compound  space group  functional  result
Ga2SiO5  Cmcm  r²SCAN  ρ 5.104 g cm⁻³; mean nearest-neighbour distance 1.807 angstrom; lattice parameter a 3.566 angstrom; unit cell dimension b 9.678 angstrom; lattice parameter c 9.333 angstrom; ⟨d_NN⟩ (Si site, 6-fold coordination) 1.799 angstrom
CuCo3  Pmmn  r²SCAN  density of states within about 0.2 eV of the Fermi energy 0.650 states/eV per atom; spin polarisation of the electronic states near the Fermi level -57.77 %; maximum local spin moment 1.878 Bohr magnetons